Calculated properties

With PBEsol+SOC, we obtain for RuMn2Cr (Fm-3m) (remark: doubtful) a net spin moment of 1.03 μB per atom.
With HISS, we obtain for CuRuAlCo (I4/mmm) a net spin moment of 0.67 μB per atom.